amorphous indium gallium zinc oxide with an atomic ratio of In:Ga:Zn = 1:4:1, O atom (bonded to 3 Ga; 2.89 Å from the defect) at an O vacancy (charge +2; the missing O was bonded to 1 In, 2 Ga and 1 Zn; nearest metals Ga at 1.9 Å, Zn at 2.2 Å, In at 2.3 Å, Ga at 2.4 Å and Ga at 3.5 Å) by r2SCAN (remark: not checked against measurements; a learned potential made the glass; includes a lasting rearrangement of the glass; without the cell's charged background, about 0.2 eV higher per unit of positive charge; with the core hole its sign may differ) => initial-state O 1s binding-energy shift (relative to its element's mean in the defect-free film) 0.28 eV, initial-state O 1s binding-energy shift (relative to the same atom without the defect) 0.20 eV
amorphous In-Zn-O with In:Zn = 5:1, O atom (bonded to 2 In and 2 Zn; 2.59 Å from the defect) at an O vacancy (charge +2; the missing O was bonded to 4 In; nearest metals In at 2.3 Å, In at 2.7 Å, In at 2.7 Å, In at 2.8 Å and In at 3.4 Å) by r2SCAN (remark: not checked against measurements; a learned potential made the glass; without the cell's charged background, about 0.2 eV higher per unit of positive charge; with the core hole its sign may differ) => initial-state O 1s binding-energy shift (relative to its element's mean in the defect-free film) 0.32 eV, initial-state O 1s binding-energy shift (relative to the same atom without the defect) 0.38 eV
amorphous In-Ga-Zn oxide (In:Ga:Zn = 1:2:1), O atom (bonded to 3 Ga; 2.61 Å from the defect) at interstitial H (charge -1; as a hydroxyl; nearest metals In at 2.7 Å, In at 2.9 Å, Ga at 3.1 Å, Ga at 3.2 Å and In at 3.2 Å) by r2SCAN (remark: not checked against measurements; a learned potential made the glass; metals trap two of the electrons, and in HSE06 such forms are almost never as stable as charge +1; includes a lasting rearrangement of the glass; without the cell's charged background, about 0.2 eV higher per unit of positive charge; with the core hole its sign may differ) => initial-state O 1s binding-energy shift (relative to its element's mean in the defect-free film) -0.08 eV, initial-state O 1s binding-energy shift (relative to the same atom without the defect) 0.14 eV
amorphous In-Ga-O with In:Ga = 1:5, O atom (bonded to 1 In and 2 Ga; 2.33 Å from the defect) at an O vacancy (charge +2; the missing O was bonded to 2 In and 2 Ga; nearest metals Ga at 1.7 Å, Ga at 2.2 Å, In at 2.5 Å, In at 2.9 Å and Ga at 3.1 Å) by r2SCAN (remark: not checked against measurements; a learned potential made the glass; includes a lasting rearrangement of the glass; without the cell's charged background, about 0.2 eV higher per unit of positive charge; with the core hole its sign may differ) => initial-state O 1s binding-energy shift (relative to its element's mean in the defect-free film) 0.47 eV, initial-state O 1s binding-energy shift (relative to the same atom without the defect) 0.31 eV
amorphous Ga-Zn-O with Ga:Zn = 2:1, O atom (neighbours Ga at 1.86 Å (which has 4 O), Ga at 1.87 Å (4 O), Ga at 1.92 Å (4 O); 3.98 Å from the defect) at an O vacancy holding one H (charge +1; as H on metal; the missing O was bonded to 2 Ga and 1 Zn; nearest metals Ga at 1.7 Å, Zn at 2.0 Å, Ga at 2.5 Å, Zn at 2.9 Å and Ga at 3.1 Å) by r2SCAN (remark: not checked against measurements; a learned potential made the glass; includes a lasting rearrangement of the glass; without the cell's charged background, about 0.2 eV higher per unit of positive charge; with the core hole its sign may differ) => initial-state O 1s binding-energy shift (relative to its element's mean in the defect-free film) 0.39 eV, initial-state O 1s binding-energy shift (relative to the same atom without the defect) 0.74 eV
amorphous indium gallium zinc oxide with an atomic ratio of In:Ga:Zn = 1:1:4, O atom (bonded to 1 In, 1 Ga and 1 Zn; 3.33 Å from the defect) at interstitial H (charge +1; as a hydroxyl; nearest metals Zn at 2.4 Å, Ga at 2.4 Å, Zn at 2.6 Å, In at 2.7 Å and Ga at 2.8 Å) by r2SCAN (remark: not checked against measurements; a learned potential made the glass; includes a lasting rearrangement of the glass; without the cell's charged background, about 0.2 eV higher per unit of positive charge; with the core hole its sign may differ) => initial-state O 1s binding-energy shift (relative to its element's mean in the defect-free film) -0.17 eV, initial-state O 1s binding-energy shift (relative to the same atom without the defect) -0.04 eV
amorphous In-Zn-O with In:Zn = 1:1, O atom (bonded to 1 In and 3 Zn; 2.57 Å from the defect) at an O vacancy with one H 2.3 Å away (charge -1; as H on metal; the missing O was bonded to 1 In and 3 Zn; the metals nearest to the vacant site are In at 1.5 Å, Zn at 1.7 Å, Zn at 1.9 Å, Zn at 2.4 Å and Zn at 3.4 Å) by r2SCAN (remark: not checked against measurements; a learned potential made the glass; it may ionize in a larger cell; metals trap two of the electrons, and in HSE06 such forms are almost never as stable as charge +1; without the cell's charged background, about 0.2 eV higher per unit of positive charge; with the core hole its sign may differ) => initial-state O 1s binding-energy shift (relative to its element's mean in the defect-free film) -0.07 eV, initial-state O 1s binding-energy shift (relative to the same atom without the defect) 0.32 eV
amorphous In-Ga oxide (In:Ga = 1:1), O atom (bonded to 2 In and 1 Ga; 2.87 Å from the defect) at an O vacancy with one H 4.3 Å away (charge -1; as H on metal; the missing O was bonded to 1 In and 2 Ga; the metals nearest to the vacant site are Ga at 1.6 Å, Ga at 1.7 Å, In at 1.8 Å, Ga at 2.7 Å and Ga at 4.2 Å) by r2SCAN (remark: not checked against measurements; a learned potential made the glass; metals trap two of the electrons, and in HSE06 such forms are almost never as stable as charge +1; without the cell's charged background, about 0.2 eV higher per unit of positive charge; with the core hole its sign may differ) => initial-state O 1s binding-energy shift (relative to its element's mean in the defect-free film) -0.27 eV, initial-state O 1s binding-energy shift (relative to the same atom without the defect) 0.15 eV
amorphous Ga-Zn oxide (Ga:Zn = 1:5), O atom (bonded to 1 Ga and 2 Zn; 3.67 Å from the defect) at interstitial H (charge -1; as H on metal; nearest metals Zn at 1.7 Å, Ga at 1.8 Å, Zn at 2.2 Å, Zn at 3.0 Å and Zn at 3.1 Å) by r2SCAN (remark: not checked against measurements; a learned potential made the glass; usually not the lowest form at this charge; without the cell's charged background, about 0.2 eV higher per unit of positive charge; with the core hole its sign may differ) => initial-state O 1s binding-energy shift (relative to its element's mean in the defect-free film) -0.73 eV, initial-state O 1s binding-energy shift (relative to the same atom without the defect) -0.23 eV
amorphous indium gallium zinc oxide with an atomic ratio of In:Ga:Zn = 2:1:2, O atom (bonded to 2 In, 1 Ga and 1 Zn; 3.52 Å from the defect) at interstitial H (charge -1; as H on metal; nearest metals Ga at 1.6 Å, Ga at 1.9 Å, Zn at 3.1 Å, In at 3.1 Å and Ga at 3.4 Å) by r2SCAN (remark: not checked against measurements; a learned potential made the glass; usually not the lowest form at this charge; includes a lasting rearrangement of the glass; without the cell's charged background, about 0.2 eV higher per unit of positive charge; with the core hole its sign may differ) => initial-state O 1s binding-energy shift (relative to its element's mean in the defect-free film) -0.24 eV, initial-state O 1s binding-energy shift (relative to the same atom without the defect) 0.18 eV
amorphous Ga-Zn-O with Ga:Zn = 5:1, O atom (bonded to 2 Ga; 3.99 Å from the defect) at an O vacancy with one H 3.9 Å away (charge -1; as H on metal; the missing O was bonded to 2 Ga and 2 Zn; the metals nearest to the vacant site are Ga at 1.4 Å, Ga at 1.7 Å, Ga at 2.1 Å, Ga at 3.0 Å and Ga at 3.6 Å) by r2SCAN (remark: not checked against measurements; a learned potential made the glass; metals trap two of the electrons; without the cell's charged background, about 0.2 eV higher per unit of positive charge; with the core hole its sign may differ) => initial-state O 1s binding-energy shift (relative to its element's mean in the defect-free film) -0.90 eV, initial-state O 1s binding-energy shift (relative to the same atom without the defect) 0.17 eV
amorphous indium gallium zinc oxide with an atomic ratio of In:Ga:Zn = 1:3:6, O atom (bonded to 2 Ga and 2 Zn; 3.05 Å from the defect) at an O vacancy (charge +2; the missing O was bonded to 1 Ga and 3 Zn; nearest metals Zn at 1.7 Å, Ga at 2.3 Å, Ga at 2.6 Å, Zn at 2.8 Å and Zn at 2.8 Å) by r2SCAN (remark: not checked against measurements; a learned potential made the glass; includes a lasting rearrangement of the glass; without the cell's charged background, about 0.2 eV higher per unit of positive charge; with the core hole its sign may differ) => initial-state O 1s binding-energy shift (relative to its element's mean in the defect-free film) 0.54 eV, initial-state O 1s binding-energy shift (relative to the same atom without the defect) -0.30 eV
amorphous In-Zn-O with In:Zn = 2:1, O atom (bonded to 1 In and 3 Zn; 2.64 Å from the defect) at two interstitial H from a split H2 (charge 0; as one H on metal and a hydroxyl; the metals nearest to either H are Zn at 1.7 Å, In at 2.1 Å, In at 2.6 Å, In at 2.8 Å and In at 2.9 Å) by r2SCAN (remark: not checked against measurements; a learned potential made the glass; with the core hole its sign may differ) => initial-state O 1s binding-energy shift (relative to its element's mean in the defect-free film) -0.28 eV, initial-state O 1s binding-energy shift (relative to the same atom without the defect) -0.31 eV
amorphous In-Ga-Zn oxide (In:Ga:Zn = 3:1:1), O atom (bonded to 3 In; 3.76 Å from the defect) at interstitial H (charge -1; as H on metal; nearest metals Zn at 1.6 Å, Ga at 1.8 Å, In at 3.1 Å, In at 3.3 Å and In at 3.3 Å) by r2SCAN (remark: not checked against measurements; a learned potential made the glass; usually not the lowest form at this charge; without the cell's charged background, about 0.2 eV higher per unit of positive charge; with the core hole its sign may differ) => initial-state O 1s binding-energy shift (relative to its element's mean in the defect-free film) -0.61 eV, initial-state O 1s binding-energy shift (relative to the same atom without the defect) -0.02 eV
amorphous Ga2O3 (a-Ga2O3), O atom (bonded to 3 Ga; 3.07 Å from the defect) at an O vacancy holding one H (charge +1; as H on metal; the missing O was bonded to 3 Ga; nearest metals Ga at 1.9 Å, Ga at 1.9 Å, Ga at 2.2 Å, Ga at 3.2 Å and Ga at 3.4 Å) by r2SCAN (remark: not checked against measurements; a learned potential made the glass; without the cell's charged background, about 0.2 eV higher per unit of positive charge; with the core hole its sign may differ) => initial-state O 1s binding-energy shift (relative to its element's mean in the defect-free film) -0.58 eV, initial-state O 1s binding-energy shift (relative to the same atom without the defect) 0.04 eV
amorphous In-Ga-Zn oxide (In:Ga:Zn = 2:1:3), O atom (bonded to 2 In and 1 Ga; to 3 In and 1 Ga without the defect; 1.82 Å from the defect) at interstitial H (charge +1; as a hydroxyl; nearest metals Zn at 2.4 Å, Ga at 2.4 Å, In at 2.4 Å, Zn at 2.6 Å and In at 2.7 Å) by r2SCAN (remark: not checked against measurements; a learned potential made the glass; includes a lasting rearrangement of the glass; without the cell's charged background, about 0.2 eV higher per unit of positive charge; with the core hole its sign may differ) => initial-state O 1s binding-energy shift (relative to its element's mean in the defect-free film) -0.22 eV, initial-state O 1s binding-energy shift (relative to the same atom without the defect) -0.37 eV